Simulation summary

We ran DFT (PBEsol) on O at the Σ3 (111)[1-10] symmetric tilt grain boundary (coherent twin) in fcc Al (1.21 solute atoms per nm²) (remark: the same calculation in r2SCAN missed its lab check; the solute's site lies off the boundary plane) and found that its strongest-binding-site segregation energy, relative to the most stable site in bulk Al (negative if bound) is -0.01 eV.